DFT results

BEEF-vdW run on IrRh2Co5 (I4/mmm, #139) (remark: doubtful: it includes the strain energy of another functional's geometry) finished: ΔEf = 0.1 eV per atom
hybrid DFT (HSE06) run on Zn2Al7 (P-31m, #162) (remark: doubtful: it includes the strain energy of another functional's geometry) finished: ΔEf = 0.0 eV per atom
PET-OMat-S (machine-learned potential) run on PtNiGe2 (P21/m, #11) finished: ΔEf = -0.4 eV per atom
DFT (r2SCAN) run on Ta2Nb (I4/mmm, #139) finished: ΔEf = 0.0 eV per atom
MS2 run on Tl2HfBr2I4 (C2/m, #12) (remark: doubtful: it includes the strain energy of another functional's geometry) finished: ΔEf = -1.0 eV per atom
AM05 run on Rb3LaCl6 (C2/m, #12) (remark: doubtful: it includes the strain energy of another functional's geometry) finished: ΔEf = -2.3 eV per atom
PET-OMAD-S (machine-learned potential) run on Y4RuIr2 (R-3m) finished: ΔEf = -0.6 eV per atom
hybrid DFT (HSE06) run on RhAgAuZn3 (I4/mmm) finished: ΔEf = -0.3 eV per atom
DFT (r2SCAN) run on CaRh2Si2 (I4/mmm, #139) finished: ΔEf = -1.0 eV per atom
DFT (PBEsol) run on SrCaW2O8 (P2) finished: ΔEf = -2.7 eV per atom
TM run on Ti5SeS3 (Cm, #8) (remark: doubtful: it includes the strain energy of another functional's geometry) finished: ΔEf = -1.3 eV per atom
DFT (r2SCAN) run on Sr2PbB3P3O15 (C2) finished: ΔEf = -2.7 eV per atom
DFT-LDA run on LaNi2Ga (R-3m, #166) (remark: doubtful: it includes the strain energy of another functional's geometry) finished: ΔEf = -0.5 eV per atom
PET-OMat-S (machine-learned potential) run on Ga4Al2PSb5 (R3, #146) finished: ΔEf = -0.2 eV per atom
SevenNet-l3i5+D3(BJ) (machine-learned potential) run on Nb2CSTe (P3m1, #156), 2D sheet, 1-layer-thick film finished: ΔEf = -0.7 eV per atom
DFT (PBEsol) run on Al3In5O12 (Imm2, #44) finished: ΔEf = -2.0 eV per atom